Calculated properties

r2SCAN meta-GGA predicts that the (110) Fe$_{2}$Ni$_{3}$Pt$_{3}$ surface (space group Im$\bar{3}$m, No. 229) has a surface energy of 2.2 J/m2.
r2SCAN+rVV10 gives the (001) KTlGa$_{2}$Te$_{3}$ surface (space group C2/m, No. 12) (remark: may be polar) a surface energy of 0.6 J/m2.
DFT-LDA predicts that the (0001) RbAuZn surface (space group P$\bar{3}$m1, No. 164) has a surface energy of 0.1 J/m2.
r2SCAN meta-GGA predicts that the (10$\bar{1}$0) CrV$_{3}$N$_{4}$ surface (space group P$\bar{6}$m2, No. 187) (spin-restricted) has a surface energy of 3.0 J/m2.